First-principles data

Crystal & Symmetry & System & Theory & Remark & Result \\
\hline
cyclo[CH(O)CHCH$_{2}$CHCHCH]* + O* → cyclo[CH(O)CHCHCHCHCH]* + OH* on Ir(111) & - & - & optB88-vdW//rev-vdW-DF2 & not checked against measurements & reaction energy (each species adsorbed separately) 0.02 eV \\
hcp Ca & P63/mmc & - & PBEsol & not checked against measurements & ballistic conductance per area (across the (0001) plane) 0.410 ×10¹⁵ S/m²; ballistic conductance per area (across the (10-10) plane) 0.295 ×10¹⁵ S/m²; ballistic conductance per area (across the (11-20) plane) 0.304 ×10¹⁵ S/m²; ballistic conductance per area (across the (10-11) plane) 0.347 ×10¹⁵ S/m²; ballistic conductance per area (mean over all planes) 0.354 ×10¹⁵ S/m² \\
Rh (rhodium metal) & No. 225 & O at a vacancy trap site, O adjacent to 3 Rh & r²SCAN & - & vibrational energy ħω of O in the fixed host (lowest of three modes) 51 meV; vibrational energy ħω of O in the fixed host (middle of three modes) 51 meV; vibrational energy ħω of O in the fixed host (highest of three modes) 52 meV \\
(111)Si/SiO$_{2}$ structure & - & Si atom (bonded to 4 Si at 2.34 to 2.35 Å; 2.6 Å from the defect's centre; 1.3 Å into the Si from the interface) at interstitial H (charge -1; 3.0 Å into the Si from the interface) in a stack & PBEsol ΔSCF on HSE06 geometries & atoms' shifts narrowly missed their lab check; one small model of the interface; the frozen core made Si's shifts 12% too large in test molecules & core-level Si 2p binding-energy shift (relative to the same atom without the defect) -0.51 eV; initial-state part of the Si 2p shift (relative to the same atom without the defect) -0.47 eV; final-state (screening) part of the Si 2p shift (relative to the same atom without the defect) -0.04 eV \\
the gas-phase ion-pair formation e⁻ + HfCl2(OMe)2 → HfCl(OMe)2⁺ + Cl⁻ + e⁻ & - & - & r²SCAN-D4//ωB97X-D3(BJ) & not checked against measurements & thermochemical threshold energy at 0 K 8.28 eV \\
atomic C adsorbed on Si-terminated PtSi(011) (axes b < a < c) & - & surface cell area 1.58 nm² & rev-vdW-DF2 & not checked against measurements; the surface itself rearranges & mean formation energy per adsorbate (10.1 per nm², against CH4(g) and H2(g)) 3.26 eV \\
H-terminated Si(001)-(2×1) under −1.5% in-plane strain & - & neutral P atom on Si's site, 2.29 nm² surface cell & HSE06-D3(BJ)//r²SCAN+rVV10 & r2SCAN+rVV10 missed its lab check; its electronic state is in doubt & segregation energy from the ninth atomic layer to the top atomic layer (negative if favourable) 0.24 eV; segregation energy from the ninth atomic layer to the second atomic layer (negative if favourable) 0.00 eV; segregation energy from the ninth atomic layer to the third atomic layer (between the dimer rows) (negative if favourable) 0.29 eV; segregation energy from the ninth atomic layer to the third atomic layer (under a dimer row) (negative if favourable) -0.12 eV; segregation energy from the ninth atomic layer to the fourth atomic layer (between the dimer rows) (negative if favourable) 0.18 eV; segregation energy from the ninth atomic layer to the fourth atomic layer (under a dimer row) (negative if favourable) -0.09 eV \\
surface-bound WOCl$_{3}$ on silicon-terminated tetragonal WSi$_{2}$(112) & - & - & r²SCAN+rVV10//rev-vdW-DF2 & the same calculation in rev-vdW-DF2 missed its lab check; the surface itself rearranges; some starts fell apart, so it may be short-lived & adsorption energy (negative if bound) -3.30 eV; formation energy (against W(s), HCl(g), H2O(g) and H2(g)) -3.50 eV \\
Mo (110), bare & - & reaction TaCl5 → TaCl4* + Cl* at a full inhibitor layer of butanethiol (bound by BuSH → C4H9S* + ½ H2; 5.9 per nm²), less one molecule per cell,, 10 Pa gas pressure, 1.54 nm² cell & transition-state theory on rev-vdW-DF2//r²SCAN+rVV10 & not checked against measurements; from a constrained structure, not a true saddle; its electronic state is in doubt; the adsorbed precursor is ionized, so this holds only at about one per cell; the product can fall back, so it assumes a further step that takes 1 s; the top may be a constrained point on the way into the layer; with estimated vibrations & log10 of the net rate per site in s⁻¹, ignoring competing reactions (250 °C) -12.4; log10 of the net rate per site in s⁻¹, ignoring competing reactions (400 °C) -12.8; log10 of the net rate per site in s⁻¹, ignoring competing reactions (550 °C) -12.9 \\
reaction HfI$_{2}$(g) + e⁻ → HfI⁺(g) + I⁻(g) + e⁻ & - & - & PBE0-D3(BJ)//ωB97X-D3(BJ) & not checked against measurements & thermochemical threshold energy at 0 K 7.63 eV \\
Ru in place of one Cu atom 2.1 Å below the Cu(111) surface & - & - & r²SCAN+rVV10 on rescaled rev-vdW-DF2 geometries & the same calculation in rev-vdW-DF2 missed its lab check on pure metals & substitution energy (Ru taken from solid Ru, Cu returned to solid Cu) 1.18 eV; segregation energy (from the like site 4.1 Å deep, negative if this site is favored) 0.18 eV \\
gaseous Rh(NMe2)2 & - & name: bis(dimethylamido)rhodium & ωB97X-D3(BJ) & - & Hirshfeld charge on the Rh atom 0.26 e; Hirshfeld charge on each dimethylamido ligand -0.13 e; Hirshfeld spin population on the Rh atom 0.91; Hirshfeld spin population on each dimethylamido ligand 0.04 \\
single Co adatom on one pseudomorphic layer of Mo grown on Ru(0001) & - & - & PBEsol & the same calculation in r2SCAN+rVV10 missed its lab check on metal adatoms; functionals disagree on its spin; the added element's arrangement is assumed & adsorption energy from the free atom (negative if bound) -5.274 eV \\
gas-phase reaction MoOF4 + cyclo[NHSiH2NHSiH2] → MoO(NHSiH2NHSiH2F)F3 & - & second reactant: a molecular model of a silazane ring of two Si; surface modeled: silicon nitride & r²SCAN-D4//ωB97X-D3(BJ) & not checked against measurements; the new group bends back onto the metal, which a surface may not allow; a structure keeps a stray imaginary mode & reaction enthalpy at 298 K -160.2 kJ/mol \\
a free-standing (001) film of 6 cation layers cut from monoclinic (P21/c) HfO2 & - & with 1 × (O replaced by 2 F) on each face per 26 Å² cell & LDA on r²SCAN+rVV10 geometries & not checked against measurements & surface energy (mean of both faces, relative to the crystal and free HF and H2O at 0 K) 0.10 J/m²; energy relative to the bulk monoclinic (P21/c) phase and free HF and H2O at 0 K 27.9 meV per cation; energy change from the bare film (per O replaced by 2 F, taking up HF and giving off H2O, negative if favorable) -3.104 eV; magnitude of the difference between its faces' vacuum levels 0.00 eV \\
the aqueous equilibrium [Ga(H2O)6]³⁺ + CHN4⁻ ⇌ [Ga(CHN4)(H2O)5]²⁺ + H2O & - & ligand, in any protonation state: tetrazolate & PBE0-D3(BJ)/SMD//B3LYP-D4 with 12 explicit outer waters & the same calculation in ωB97M-V/SMD missed its lab check; the method's mean absolute error on like measurements is 2.2 log units & log10 of the binding constant at 25 °C 3.8 \\
the aqueous reaction Si(NH2)4 + H3PO4 → NH3 + Si(NH2)3(OP(O)(OH)2) & - & undissociated molecules at 1 mol/L in pure water, no explicit solvent & ωB97M-V/SMD//B3LYP-D4 & checked against only a few measurements & Gibbs energy of reaction at 25 °C -85.9 kJ/mol; electronic energy of reaction -102.6 kJ/mol \\
Si$_{27}$C$_{18}$O$_{45}$H$_{54}$ model of porous organosilicate glass (SiCOH) with two methyls for every three silicon atoms & - & one H2O molecule, at the bottleneck of one simulation cell, centered 2.62 Å from the nearest atom of the unperturbed glass, shortest guest–host contact H···H 2.50 Å & rev-vdW-DF2 on r²SCAN+rVV10 geometries & the same calculation in r2SCAN+rVV10 missed its lab check on average over such films; the glass is a bond-switching model; one of the path's saddles is unconfirmed, so the barrier may be too low & barrier to permeation (highest point of the easiest path through the glass, relative to the free gas) -0.25 eV; barrier to diffusion (highest point of the easiest path through the glass, relative to the lowest site) 0.22 eV \\
ZrRe2 & P63/mmc & r2SCAN structure & PBEsol & - & ballistic conductance per area (across the (0001) plane) 0.655 ×10¹⁵ S/m²; ballistic conductance per area (across the (10-10) plane) 0.620 ×10¹⁵ S/m²; ballistic conductance per area (across the (11-20) plane) 0.626 ×10¹⁵ S/m²; ballistic conductance per area (across the (10-11) plane) 0.651 ×10¹⁵ S/m² \\
overlayer of N(CH$_{3}$)$_{2}$ on Si-terminated HfSi(210) (b < c < a setting) & - & surface cell area 1.07 nm² & RPBE//rev-vdW-DF2 & not checked against measurements; the surface itself rearranges; a forced packing, past saturation & mean formation energy per adsorbate (7.5 per nm², against CH4(g), NH3(g) and H2(g)) 4.09 eV \\
a-Si$_{3}$N$_{4}$ with 4.3 NH$_{2}$/nm² and 4.3 NH/nm² & - & inhibitor layer of butanethiol (bound by BuSH + NH2* → C4H9S* + NH3), 1.16 nm² supercell & r²SCAN+rVV10 & this method missed its lab check on layers' densities and losses; one patch of a glass that a learned potential made; the slab has a lower form; this layer may not form & reaction energy per added molecule (from 0 to 0.9 per nm²) -0.37 eV; reaction energy per added molecule (from 0.9 to 1.7 per nm²) -0.35 eV; reaction energy per added molecule (from 1.7 to 2.6 per nm²) -0.41 eV; reaction energy per added molecule (from 2.6 to 3.4 per nm²) 0.14 eV \\
amorphous In-Ga-Zn oxide (In:Ga:Zn = 10:1:1) & - & O atom (neighbours Ga at 1.90 Å (which has 5 O), Zn at 2.07 Å (5 O), In at 2.20 Å (6 O), In at 2.27 Å (7 O)), defect-free, quenched sample 3, 1 eV broadening, energy scale calibrated to ZnO's measured peak & LAK with a full core hole on r²SCAN geometries & not checked against measurements; a learned potential made the glass & peak cross-section of the O K-edge absorption (1st of 3 peaks) 0.81 Mb; peak cross-section of the O K-edge absorption (2nd of 3 peaks) 0.78 Mb; peak cross-section of the O K-edge absorption (3rd of 3 peaks) 0.77 Mb \\
ZnO (zinc(II) oxide) & - & substitutional N on the O site adjacent to the Zn self-interstitial, charge +2, spin 1/2, about C1 symmetry, nucleus: Zn with 3 O at 1.85 to 2.20 Å, 1 N at 1.97 Å and 2 Zn at 2.48 to 2.67 Å, 1.97 Å from the atom with the most spin & HSE06 & the isotropic part lacks core polarization & isotropic ⁶⁷Zn hyperfine coupling a -22.4 MHz; axial ⁶⁷Zn hyperfine coupling b (A∥ = a + 2b) -1.79 MHz \\
corundum (aluminum oxide) & - & Al vacancy defect adjacent to H at an interstitial site, charge 0, spin 1, about C1 symmetry, nucleus: O with 4 Al at 1.86 to 2.05 Å, 4.7 Å from the atom with the most spin & HSE06 & the ground state is unsure & isotropic ¹⁷O hyperfine coupling a -15.6 MHz; axial ¹⁷O hyperfine coupling b (A∥ = a + 2b) -12.2 MHz; quadrupole coupling eQVzz/h of ¹⁷O 3.40 MHz; field-gradient asymmetry η 0.75; net spin on the atom (in its Voronoi cell) 0.140 electrons; net s spin on the atom (in its PAW sphere) 0.005 electrons \\